HSE run on Bi1 In3 S4 (space group Cc, No. 9), Ni_{Bi} finished: charge-state transition level (2+/+) referenced to the VBM = 0.59 eV, charge-state transition level (2+/+) under the CBM = 0.61 eV, charge-state transition level (+/0) referenced to the VBM = 1.19 eV, charge-state transition level (+/0) under the CBM = 0.01 eV
PBE0 run on monoclinic ZrO2 (space group P21/c), Al on Zr's site next to Hf on Zr's site finished: pair binding energy ((Al_{Zr}–Hf_{Zr})^0 from Al_{Zr}^0 + Hf_{Zr}^0, positive means attraction) = 0.01 eV, pair binding energy ((Al_{Zr}–Hf_{Zr})^- from Al_{Zr}^- + Hf_{Zr}^0, positive means attraction) = 0.01 eV
r²SCAN+rVV10 with HSE06 band edges run on S2 Ti1 (space group R-3m, No. 166), Nb_{Ti}, in the growth that favours it most finished: formation energy for E_F in the middle of the band gap = 0.39 eV
r²SCAN run on 6H-Ba3InRu2O9 finished: net magnetic moment μ = 0.00 μB/atom
r²SCAN run on (001) Ta2 W1 surface (space group I4/mmm, No. 139), terminated by Ta over W finished: surface relaxation Δz of the outer Ta atoms (relative to the slab center, outward positive) = -0.12 Å
r²SCAN run on (110) Ba2 In1 O6 Sb1 surface (space group Fm-3m, No. 225), terminated by 2 O over Ba2InSbO2 finished: occupied surface-state energy relative to the VBM = 0.56 eV, mean tensile surface stress (τ_11 + τ_22)/2 = -0.3 N/m
r²SCAN with HSE06 band edges run on Ac1 F1 S1 (space group P4/nmm, No. 129), Mg_{Ac} (remark: further charges may be stable) finished: charge-state transition level (0/−) referenced to the VBM = 0.76 eV, charge-state transition level (0/−) under the CBM = 2.16 eV
HSE run on Li2ZnSnSe4 (space group Pc), Sn vacancy finished: charge-state transition level (2−/3−) referenced to the VBM = 2.53 eV, charge-state transition level (2−/3−) under the CBM = 0.04 eV
r²SCAN+rVV10 run on As1 Te2 Ti2 (space group R-3m, No. 166) finished: average volume per atom = 23.0 Å³/atom
r²SCAN run on LaMg2 (space group P63/mmc), (10-11) surface, ending in half a plane of Mg over Mg finished: work function φ = 3.45 eV
r²SCAN run on SrSnO3 (space group Imma), neutral Sr vacancy, Sr-rich (remark: Another defect let the crystal relax to a form that is 3 meV per atom lower, so the crystal is unstable at 0 K, and these numbers are for the undistorted form) finished: energy of formation with atoms fixed at their unrelaxed positions = 10.98 eV
HSE run on Si, Sb_{Si}-Sn_{Si} pair (remark: shallow levels aren't counted) finished: only stable charge state = 1 e
r²SCAN run on (0001) C4 Nb3 Zr1 surface (space group R-3m, No. 166), terminated by half a layer of Zr over C finished: surface energy = 3.68 J/m2
r²SCAN+rVV10 with HSE06 band edges run on rhombohedral BiI3, Mg_{Bi}, in equilibrium with the phases into which the crystal would decompose (remark: further charges may be stable) finished: defect formation energy at the valence band maximum (q = +1) = 1.48 eV, defect formation energy at the valence band maximum (q = 0) = 1.27 eV, defect formation energy at the valence band maximum (q = -1) = 2.01 eV
r²SCAN+rVV10 run on Cl2 O6 Te2 Zn3 (space group C2/m, No. 12) finished: NN Te–O separation = 1.85 Å, NN Zn–O separation = 1.99 Å, NN Zn–Cl separation = 2.38 Å
r²SCAN run on Ca2GeB2O7 (space group P-421m), (201) surface, ending in O over O, O and B, from the bulk band edges finished: VBM depth below vacuum = 6.27 eV
r²SCAN+rVV10 run on Al4Sb3As (space group P-43m), (210) surface, ending in half a plane of SbAs over Al, from the bulk band edges finished: conduction band minimum below the vacuum level = 4.21 eV
r²SCAN with HSE06 band edges run on Bi2 Cl1 Er1 O4 (space group P4/mmm, No. 123), S_{Cl}, in the growth that favours it most (remark: further charges may be stable) finished: defect formation energy at the valence band maximum (q = +1) = 1.40 eV, defect formation energy at the valence band maximum (q = 0) = 0.97 eV, defect formation energy at the valence band maximum (q = -1) = 2.03 eV
r²SCAN run on Bi2 O2 S1 (space group Pnnm, No. 58) finished: energy above the hull (EAH) = 0.0 meV atom⁻¹, atomization energy per atom = 3.68 eV per atom, D_calc = 8.87 g cm⁻³, ΔH_f (incl. SOC) = -0.865 eV per atom
r²SCAN with HSE06 band edges run on Ba1 Pd2 S4 (space group P2_1/m, No. 11), Cl_{S}, site 2e at 0.8 0.25 0.51, in the growth that favours it most finished: formation energy for E_F in the middle of the band gap = 1.32 eV
r²SCAN run on FeN (space group F-43m), (110) surface, ending in FeN over FeN, from the bulk band edges finished: VBM depth below vacuum = 4.35 eV
HSE run on sapphire (Al2O3), Ge_{Al}-Ti_{Al} pair finished: metastable charge-state transition level (+/0) referenced to the VBM = 5.81 eV, metastable charge-state transition level (+/0) under the CBM = 2.30 eV, metastable charge-state transition level (0/−) referenced to the VBM = 5.31 eV, metastable charge-state transition level (0/−) under the CBM = 2.80 eV
r²SCAN run on In2 O9 Sc4 (space group P-3c1, No. 165), self-trapped electron finished: stabilisation energy of the self-trapped state = 0.29 eV, E_c − E_t = 1.60 eV, lattice deformation energy = 1.31 eV, barrier height for site-to-site hopping = 0.29 eV
r²SCAN run on (10-14) F2 La2 O1 Se1 surface (space group R-3m, No. 166), terminated by F over La, from the bulk band edges finished: VBM depth below vacuum = 5.28 eV
r²SCAN run on (010) Gd1 O6 Sb1 Sr2 surface (space group P2_1/c, No. 14), terminated by O over O and SrO, from the bulk band edges finished: conduction band minimum below the vacuum level = 1.83 eV
r²SCAN+U run on (010) F6 Ga2 Mn1 surface (space group C2/c, No. 15), terminated by 2 F over 2 F finished: surface energy = 0.46 J/m2
r²SCAN+rVV10 run on (100) C8H12CoN2O4S surface (space group Pmc2_1, No. 26), terminated by H over N, from the bulk band edges finished: VBM depth below vacuum = 5.25 eV
HSE run on (0001) Ba5 Sb3 surface (space group P6_3/mcm, No. 193), terminated by half a layer of Ba over Ba3Sb3, from the bulk band edges finished: conduction band minimum below the vacuum level = 1.67 eV
r²SCAN with HSE06 band edges run on H1 Nd1 O5 S1 (space group P2_1/c, No. 14), N_{O}, site 4e at 0.2 0.07 0.95 finished: unpaired electron number in the q = +3 state = 0.00, unpaired electron number in the q = +2 state = 1, unpaired electron number in the q = +1 state = 0.00, unpaired electron number in the q = 0 state = 1, unpaired electron number in the q = -1 state = 0.00
r²SCAN with HSE06 band edges run on Ag3P11 (space group Cm), Ge on P's site, site 4b at 0.33 0.28 0.27, in the growth that favours it most finished: defect formation energy at the valence band maximum (q = 0) = 1.06 eV, defect formation energy at the valence band maximum (q = -1) = 1.10 eV
r²SCAN with HSE06 band edges run on CuZn2AlS4 (space group I-42m), Cu on Zn's site (remark: further charges may be stable) finished: ZPL position for electron capture by a center of charge 0 = 1.99 eV, d_FC (electron capture, initial charge state 0) = 0.13 eV, vertical emission energy for radiative electron capture by the 0 state = 1.86 eV, full width at half maximum of the emission band at 300 K for electron capture at charge 0 = 0.19 eV
r²SCAN with HSE06 band edges run on Ba3Al(BO3)3 (space group R-3), O vacancy, site 18f at 0.04 0.14 0.38 finished: E_ZPL (hole capture, initial charge 0) = 3.56 eV, lattice relaxation energy for hole capture by the 0 charge state = 1.54 eV, mean phonon energy ħω for hole capture at q = 0 = 86 meV, classical barrier ΔE_b for non-radiative hole capture in the 0 charge state = 0.65 eV, E_em (radiative h⁺ capture, initial charge 0) = 2.01 eV, PL FWHM (300 K, hole capture, initial charge 0) = 0.89 eV